Simulation summary

PtCu4, (001) film, about 7 Å thick, with Ag for the outermost Cu; HSE06; density of states within about 0.2 eV of the Fermi energy 0.265 states/eV per atom